{"formula": "reaction Co(Me-amd)* → Co(CH3NC(CH3)NCH2)* + H* on Co/Si-terminated CoSi(100)", "case": "Me-amd: N,N'-dimethylacetamidinate", "xc": "rev-vdW-DF2", "remark": "this method missed its lab check; the barrier may be too low, as DFT didn't follow the whole path; the top lies below the separated reactants or products", "activation barrier from the adsorbed reactant [eV]": 0.15}
{"formula": "reaction Mo((CH3)3CN)2(N(CH3)2)2* → Mo((CH3)3CN)2(CH3NCH2)(N(CH3)2)* + H* on Mo(110) precovered with 9.1 NH per nm²", "case": "1.75 nm² cell", "xc": "r²SCAN+rVV10//rev-vdW-DF2", "remark": "the same calculation in rev-vdW-DF2 missed its lab check on clean surfaces' barriers; it may split as it lands; the layer rearranges into a higher form than its reference, and a lower one may exist", "activation barrier from the adsorbed reactant [eV]": 0.40}